[r²SCAN+SOC] Au7InSn2Sb2 [Fmmm]: density of states within about 0.4 eV of the Fermi level = 0.415 states/eV per atom
[mBEEF] LaRuSi2 [P21/m], Ba substituting for La, 1 out of 8: density of states within about 0.4 eV of the Fermi level = 0.401 states/eV per atom
[r2SCAN meta-GGA] Mg15Bi [P-6m2], neutral interstitial N atom, calculated in a cell of 32 atoms: density of states within about 0.4 eV of the Fermi level = 0.391 states/eV per atom
[r2SCAN meta-GGA] SrCaRu2Ge2 [P4mm], neutral Ca-on-Sr antisite defect, calculated in a cell of 24 atoms: density of states within about 0.4 eV of the Fermi level = 0.390 states/eV per atom
[r2SCAN meta-GGA] TaMoN [P4/nmm], Hf substituting for Mo, 1 out of 8: density of states within about 0.4 eV of the Fermi level = 0.303 states/eV per atom
[MS-B86bl] Ir3RhSi4 [Pm]: density of states within about 0.4 eV of the Fermi level = 0.369 states/eV per atom
[TM] ZrPtSi [P63mc], neutral Si vacancy, calculated in a cell of 36 atoms: density of states within about 0.4 eV of the Fermi level = 0.340 states/eV per atom
[SCAN] HfTiNiSi2 [Pmc21]: density of states within about 0.4 eV of the Fermi level = 0.463 states/eV per atom